First-principles data

amorphous InGaZnO4 (cooled at 3 K/ps), O atom (bonded to 1 In, 1 Ga and 1 Zn; 2.60 Å from the defect) at an O vacancy holding two H (charge +2; as one H on metal and a hydroxyl; the missing O was bonded to 3 Ga; nearest metals Ga at 1.6 Å, Ga at 2.1 Å, Ga at 2.7 Å, Ga at 2.9 Å and In at 3.4 Å) by r2SCAN (remark: such values missed their lab check; a learned potential made the glass; includes a lasting rearrangement of the glass) -> ¹⁷O C_Q 6.10 MHz, ηQ 0.32